DFT results

compound  space group  system  method  remark  result
C8 Ge1 Si7  P3m1  Ga(Si) (site 6 of 7), 4.76% Ga-doped  GGA-PBE  doubtful  average distance from the dopant site to its 4 nearest neighbors 2.038 Å
Al1 Cu1 O6 Si2  C2/c  Hg(Al), substituted fraction x = 1/4  GGA-PBEsol  -  average distance from the dopant site to its 4 nearest neighbors 2.296 Å; per-atom volume change ΔV/V0 -5.587 %
K2 S7 Sb4  C2/c  Si(Sb) (4-fold site), substituted fraction x = 1/8  r²SCAN  -  average distance from the dopant site to its 4 nearest neighbors 2.139 Å; per-atom volume change ΔV/V0 -1.601 %
Rb2 Se4 Te1  C2/m  Nb(Te), 16.7% Nb-doped  r²SCAN  -  average distance from the dopant site to its 4 nearest neighbors 2.514 Å; per-atom volume change ΔV/V0 2.309 %
PbSi5C6  P3m1  Ga substituting for Si (site 1 of 5), 1 in 15  GGA-PBEsol  doubtful  average distance from the dopant site to its 4 nearest neighbors 2.062 Å
diamond cubic Si  -  Ga(Si), substituted fraction x = 1/32  GGA-PBE  doubtful  average distance from the dopant site to its 4 nearest neighbors 2.422 Å
C2 Ga1 V1  R3m  Ti(V), substituted fraction x = 1/7  GGA-PBEsol  -  average distance from the dopant site to its 4 nearest neighbors 2.041 Å; per-atom volume change ΔV/V0 0.950 %
monoclinic ZrO₂  P2₁/c  Cl(O) (4-fold site), substituted fraction x = 1/16  GGA-PBE  -  average distance from the dopant site to its 4 nearest neighbors 2.595 Å; per-atom volume change ΔV/V0 4.163 %
C1 O6 Si2  C2  Sb(Si), 12.5% Sb-doped  GGA-PBEsol  -  average distance from the dopant site to its 4 nearest neighbors 1.996 Å; per-atom volume change ΔV/V0 5.301 %
Ge1 Li2 S4 Sr1  I4̄2m  Ga(Ge), +0.8% biaxial strain in the (001) plane, 1/4 doping  LDA  doubtful  average distance from the dopant site to its 4 nearest neighbors 2.250 Å
SrZnNF  P4/nmm  La substituting for Sr, 12.5% La  GGA-PBEsol  doubtful  average distance from the dopant site to its 4 nearest neighbors 2.417 Å
Cd2SSe  P3m1  Ga substituting for Cd (site 3 of 6), 1 in 18  GGA-PBEsol  doubtful  average distance from the dopant site to its 4 nearest neighbors 2.403 Å
Ba1 O6 Sn1 Zr2  Pmm2  Al(Sn), substituted fraction x = 1/4  r²SCAN  -  average distance from the dopant site to its 4 nearest neighbors 1.831 Å; per-atom volume change ΔV/V0 0.464 %
Ge1 O8 Si3  C2  Ag(Si) (site 2 of 2), substituted fraction x = 1/6  GGA-PBEsol  -  average distance from the dopant site to its 4 nearest neighbors 1.945 Å; per-atom volume change ΔV/V0 1.601 %
alpha-cristobalite SiO₂  -  Ge(Si), substituted fraction x = 1/8  GGA-PBEsol  doubtful  average distance from the dopant site to its 4 nearest neighbors 1.755 Å; per-atom volume change ΔV/V0 -0.345 %
wurtzite CdS  -  Sb(Cd), 25% Sb-doped  GGA-PBEsol  -  average distance from the dopant site to its 4 nearest neighbors 2.798 Å; per-atom volume change ΔV/V0 0.390 %
chalcopyrite CuGaSe₂  -  Pb(Cu), -1.6% biaxial strain in the (001) plane, 1/8 doping  GGA-PBEsol  -  average distance from the dopant site to its 4 nearest neighbors 2.868 Å; per-atom volume change ΔV/V0 3.120 %
F4 Pb1 Sn1  C222₁  Sb(Sn), substituted fraction x = 1/4  GGA-PBEsol  doubtful  average distance from the dopant site to its 4 nearest neighbors 2.140 Å
C5 Si3 Sn2  R3m  Ga(Si) (site 2 of 3), substituted fraction x = 1/9  GGA-PBEsol  doubtful  average distance from the dopant site to its 4 nearest neighbors 2.085 Å
Ge3 Si5 Sn2  R3m  Mn(Si) (site 2 of 5), 20% Mn-doped  GGA-PBE  -  average distance from the dopant site to its 4 nearest neighbors 2.365 Å; per-atom volume change ΔV/V0 -12.58 %
LiSrIn3P4  P-43m  Cd substituting for In, 16.7% Cd  GGA-PBEsol  -  average distance from the dopant site to its 4 nearest neighbors 2.608 Å; per-atom volume change ΔV/V0 0.014 %
Be1 Br2  C2/c  Sb(Be), substituted fraction x = 1/10  PBE+D3(BJ)  -  average distance from the dopant site to its 4 nearest neighbors 2.834 Å; per-atom volume change ΔV/V0 8.620 %
C1 Ge1 Si9 Sn1  Cm  Co(Si) (site 6 of 9), 11.1% Co-doped  GGA-PBEsol  -  average distance from the dopant site to its 4 nearest neighbors 2.288 Å; per-atom volume change ΔV/V0 -14.19 %
GaAlN2  P3m1  Pb substituting for Ga (site 1 of 2), 25% Pb  GGA-PBEsol  doubtful  average distance from the dopant site to its 4 nearest neighbors 2.285 Å
C4 Si3 Sn1  P3m1  Ga(Sn), 1 in every 4, with +1.5% equibiaxial strain parallel to (0001) in the ordered crystal's frame  GGA-PBE  doubtful  average distance from the dopant site to its 4 nearest neighbors 2.050 Å
Cu7 In1 O4  C2/m  F(O) (4-fold site), substituted fraction x = 1/12  GGA-PBEsol  -  average distance from the dopant site to its 4 nearest neighbors 2.239 Å; per-atom volume change ΔV/V0 -5.872 %
Ge3As4  I-43d  Ce substituting for Ge, 1 in 12  r²SCAN  -  average distance from the dopant site to its 4 nearest neighbors 2.884 Å; per-atom volume change ΔV/V0 2.080 %
Ga1 S6 Ti2 Tl1  Pmm2  As(S) (4-fold site), 8.33% As-doped  GGA-PBEsol  -  average distance from the dopant site to its 4 nearest neighbors 2.433 Å; per-atom volume change ΔV/V0 -11.12 %
zinc-blende SnC  F-43m  Ga substituting for Sn, 1 in 16  r²SCAN  doubtful  average distance from the dopant site to its 4 nearest neighbors 2.080 Å
C3 Ge1 Si4  P4̄3m  H(C), substituted fraction x = 1/12  GGA-PBEsol  -  average distance from the dopant site to its 4 nearest neighbors 2.231 Å; per-atom volume change ΔV/V0 -0.408 %
Si8C7Ge  Pm  As substituting for C (site 5 of 7), 14.3% As  GGA-PBEsol  -  average distance from the dopant site to its 4 nearest neighbors 2.742 Å; per-atom volume change ΔV/V0 12.46 %
ZnCdSSe  R3m  boron-for-zinc substitution (next to 4 S), 1-in-8 replacement  r²SCAN  -  average distance from the dopant site to its 4 nearest neighbors 1.965 Å; per-atom volume change ΔV/V0 2.604 %